diantimony pentaselenide (Ama2) by r2SCAN+rVV10 → density 4.98 g/cm³, energy above competing phases 58 meV/atom, cohesive energy 2.88 eV/atom